Computed values

## trigonal LaO₆RhSb (P312)
r2SCAN results
absolute value of the spin moment μS at the Rh site (SOC included): 0.51 Bohr magnetons
total spin mag. moment incl. SO coupling: 0.99 μB per formula unit